Computed values

At the DFT (LDA) level, ordered MgSb1.5As0.5 (#5) shows an enthalpy of formation of -0.2 eV per atom.

According to PET-MAD-S 1.6 (machine-learned potential), zinc-blende BeS (#216) (-1% biaxial strain in the (110) plane) has a strain-induced change in total energy of 1.943 meV atom⁻¹ and an average in-plane stress (tensile positive) of -2.231 GPa.

According to DFT (LDA), Ag2Al2STe3 (#5) (at 1.5 GPa) has a frequency of the lowest Γ-point optical mode (negative values denote imaginary frequencies) of 24.20 cm⁻¹.

At the DFT-PBEsol level, Cs2RbKF4 (#10) shows an average high-frequency dielectric constant of 2.285 and a static refractive index n(0) averaged over directions of 1.512.

At the r2SCAN+rVV10 level, Sn3S4Se2 (#12) (-1.5% uniaxial strain along [010]) shows a theoretical band gap of 1.0 eV.

At the r2SCANh level, CdMgS2 (Pmn21) shows a theoretical band gap of 3.1 eV.

According to PET-OMAD-S (machine-learned potential), Al2SSe2 (#8) has a G_VRH of 18.82 GPa, a Hill Young's modulus EH of 46.79 GPa, a Poisson's ratio from the Hill-averaged bulk and shear moduli of 0.243, an isotropic aggregate VP of 4.000 km/s, an aggregate shear-wave velocity VS of 2.329 km/s and a θD^el of 269.1 K.

According to DFT-HSE06, HgZn4SSe4 (R3m) (+0.5% biaxial strain in the (10-10) plane) has a cell length c of 50.24 Å, a ρ of 5.652 g/cm3, an average distance from each atom to its closest neighbor of 2.458 Å, a min. Se–1NN distance of 2.464 Å, a maximum distance from Se to its first-shell neighbors of 2.634 Å and a strain along the (10-10) plane normal of -0.433 %.

According to MACE-MPA-0+D3(BJ) (machine-learned potential), HfSnS4 (#156) (+1.5% biaxial strain in the (0001) plane) has a volume per atom of 22 Å³ per atom.

According to r2SCAN+rVV10, AlPO3Se (#1) has a volume per atom of 17 Å³ per atom.

According to PET-MAD-S 1.6 (machine-learned potential), AgHg2InSe4 (#121) (-2% biaxial strain in the (001) plane) has a strain-induced change in total energy of 2.338 meV atom⁻¹ and an average in-plane stress (tensile positive) of -0.653 GPa.

According to PET-OMat-S (machine-learned potential), Ni6Zn2C (#225) has a frequency of the lowest Γ-point optical mode (negative values denote imaginary frequencies) of 104.1 cm⁻¹.

At the DD-r2SCANH level, B2CTe (I-42d) shows a theoretical band gap of 0.9 eV.

At the DFT-HSE06 level, CaLiBi (#139) (on the lattice of CaMgBi) shows a theoretical band gap of 0.0 eV.

At the DFT-r2SCAN level, HfNi5 (#65) (+1.5% biaxial strain in the (100) plane) shows a volume per atom of 12 Å³ per atom.

According to BLYP, La2Ir (#58) has a volume per atom of 35 Å³ per atom.